crystal; symmetry; system; theory; E_f [eV atom⁻¹]
Ge12Sb14OTe32; P1; spin-unpolarized; r2SCAN+rVV10; -0.1
NdAsO4; I41/amd; -; r2SCAN+rVV10; -2.6
Pb8Ti7SnO32; Fmm2; -; HSE06; -1.8
Sr8Bi11TaO38; P2; -; r2SCAN; -1.7
LiNi3AlO5; C2/m; -; r2SCAN+U; -1.9
Mg5Au2Cd4; Pbam; -; r2SCAN; -0.3
Mg4Ir2B3; C2/m; -; r2SCAN; -0.4
K2MgGeTe4; I-42m; -; r2SCAN+rVV10; -0.9